DFT results

formula; space group; case; experiment; functional; formation energy from the elements [eV/atom]
FeCo₃Ga₄; Im-3m; -; -; r2SCAN; -0.13
scandium monosilicide; Fm-3m; -; -; r2SCAN; -0.38
LiCa₆Ni₂; Immm; -; -; r2SCAN; -0.03
indium monotelluride; Fm-3m; no spin; InTe (I4/mcm): formation enthalpy = -17.2 kcal/mol (298 K); r2SCAN+rVV10; -0.39
BiMoO₄; P-1; -; -; r2SCAN; -1.75
MnNi₃Ge₂; P6₃/mmc; -; -; r2SCAN; -0.27
Sc₂Ti₃Si₄; P2₁/c; -; -; r2SCAN; -0.87
Sm₂Mn₂Fe₁₅; R-3m; -; -; r2SCAN; 0.06
antiperovskite Sc3InN; Pm-3m; -; -; r2SCAN; -1.27
half-Heusler HfNiSn; F-43m; -; -; HSE06+D3; -0.80
La₃BeSi₃; Imm2; -; -; r2SCAN; -0.71
Mg₃NF₃; Pm-3m; -; -; r2SCAN; -2.81